Computed values

1. tetragonal WSi2 (space group I4/mmm), (001) surface, 11.7 Å film: DFT (PBEsol) surface energy σ 2.83 J/m²